First-principles data

the wet-etch reaction in which HF in water breaks the Si-Si bond of silicon modeled as a SiF₃-Si(OH)₃ cluster (3 additional explicit water molecules, 1 M etchant, associative mechanism) was studied in LC-ωPBE-D3(BJ)/SMD//B3LYP-D4 (remark: this method missed its lab check), where its free energy of activation ΔG_act (25 °C, max. rise from reactants or any prior minimum, even off-path) equals 109.8 kJ/mol and its log10 of the pseudo-first-order Eyring rate constant per bond in s⁻¹ at 25 °C and 1 mol/L etchant equals -6.4.
Within DFT-r2SCAN, an O atom (bonded to 2 In and 1 Ga; 3.97 Å from the defect) at interstitial H (charge -1; as H on metal; nearest metals In at 1.9 Å, In at 1.9 Å, Zn at 2.3 Å, In at 2.7 Å and Ga at 3.3 Å) in amorphous In-Ga-Zn oxide (In:Ga:Zn = 3:2:1) (remark: not checked against measurements; a learned potential made the glass; usually not the lowest form at this charge; without the cell's charged background, about 0.2 eV higher per unit of positive charge; with the core hole its sign may differ) is found to have an initial-state chemical shift of the O 1s binding energy from its mean in the defect-free film of 0.01 eV and a defect-induced initial-state shift in the O 1s binding energy of the same atom of -0.09 eV.
Ge on Si's site near the interface of HfO2/SiO2 on Si(001) (0.7 Å into the amorphous SiO2 from interface 2, the first interface of SiO2 with HfO2, at a site bonded to 4 O) was studied in DFT-r2SCAN (remark: one site in one model; shallow levels aren't counted; includes a wider rearrangement of the stack), where its thermodynamically stable charge state across the entire band gap of Si equals -2 e.
The band of the O-C stretch of CH3 bonded to O (mixed with the Si-O stretch of O bonded to C and Si; 2 modes per cell) at the reacting site after the step Si-H* + SiPh(OMe)3 → Si-SiPh(OMe)2* + MeOH on Si(100)-(2×1) with the dangling bond of each dimer atom saturated by H (computational cell 1.2 nm² in area) was studied in rev-vdW-DF2 (remark: the product may have lower forms), where its ω_harm (intensity-weighted mean) equals 1058 cm^-1.
interstitial B at the Σ5 (210)[001] symmetric tilt grain boundary in fcc Cu (one B atom per 0.14 nm² of boundary, pulled along its normal at 0 K with the lateral lattice held, 30-site bicrystal 3.6 Å across at its narrowest with boundaries 12 Å apart, strain counted from the clean bicrystal's length, tension positive) was studied in DFT-r2SCAN, where its normal stress at 18% elongation equals 19.7 GPa, its normal stress at 21% elongation equals 20.7 GPa, its normal stress at 24% elongation equals 21.3 GPa, its normal stress at 25.5% elongation equals 21.6 GPa and its normal stress at 26.25% elongation equals 21.6 GPa.
La on Zr's site next to a vacancy of O in monoclinic ZrO2 (P21/c) (charge 0, spin 1/2, on the O site with 3 Zr at a mean 2.09 Å, about C1 symmetry, nucleus: Zr with 6 O at 2.03 to 2.28 Å, with the most spin) was studied in DFT-HSE06 (remark: hardly checked against measurements for such a metal; much of the isotropic part may be the PAW potential's error; the isotropic part is numerically unsure by about 3 MHz; the orbital term is left out, and may be large; the isotropic part lacks core polarization), where its ⁹¹Zr isotropic hyperfine coupling constant equals -53.6 MHz.
A pair made of scandium substituting for aluminum and interstitial nitrogen in w-AlN (charge +1, spin 1, about Cs symmetry, nucleus: Al with 4 N at 1.86 to 1.94 Å, 4.41 Å from the atom with the most spin) was studied in DFT-HSE06, where its e²qQ/h of ²⁷Al equals -4.46 MHz, its quadrupolar asymmetry parameter ηQ equals 0.73, its local spin population from Voronoi analysis equals 0.003 electrons, its atomic s spin population ρs (PAW sphere) equals 0.001 electrons, its p-projected spin magnetization within the atom's PAW sphere equals 0.001 electrons and its d contribution to the site's PAW-sphere spin magnetisation equals 0.001 electrons.
Within r2SCAN+rVV10, (Sr, Nb) co-doped monoclinic HfO₂ (P21/c) with 3.12% Sr and 6.25% Nb on the cation sites (stress-free, Hf₂₉Nb₂SrO₆₄ SQS supercell, one configuration) is found to have an average dynamical charge of Nb, Born (transverse) of 6.16 e, an average dynamical charge of Hf, Born (transverse) of 5.17 e, an average dynamical charge of Sr, Born (transverse) of 2.61 e and an average dynamical charge of O, Born (transverse) of -2.58 e.
A pair made of hafnium substituting for silicon and a copper interstitial in low quartz (SiO₂) (charge +2, spin 1/2, about C1 symmetry, nucleus: Hf with 4 O at 1.88 to 2.02 Å, part of the defect, 2.97 Å from the atom with the most spin) was studied in r2SCAN on HSE06 geometries, where its local spin population from Voronoi analysis equals -0.004 electrons.
An In atom (bonded to 6 O at 2.16 to 2.31 Å) in amorphous In-Zn oxide (In:Zn = 1:3) (defect-free, quenched sample 6) was studied in r2SCAN with semicore states (remark: such values missed their lab check, which had only other elements; a learned potential made the glass), where its quadrupole coupling constant C_Q of ¹¹⁵In equals 94 MHz.
Within r2SCAN+rVV10, the band of the antisymmetric C-H stretch of CH3 bonded to C (4 modes per cell) at the reacting site after the step Ru(dmbd)(CO)3 → Ru(dmbd)(CO)2* + CO* (dmbd = 2,3-dimethylbutadiene) on Mo(110) (clean) (computational cell 1.1 nm² in area) (remark: not checked against measurements; the product may have lower forms) is found to have a surface-normal component of the infrared intensity per cell of 11 km/mol.
monolayer ZrOF₂ in the NbOI₂ structure (relaxed from a polar initial structure) was studied in DFT-PBEsol (remark: not checked against measurements; it has no polar well), where its VBM energy with the top-side vacuum level set to zero equals -6.884 eV and its CBM energy referenced to the top-surface vacuum level equals -3.435 eV.